Simulation summary

rhombohedral NiCaF6 (R-3, No. 148), Cl at the F position (Cl(F)), 1 of 24 replaced by r²SCAN+rVV10 → theoretical maximum gap around the Fermi energy 1.617 eV, theoretical ε(lowest unoccupied) − ε(highest occupied) 1.617 eV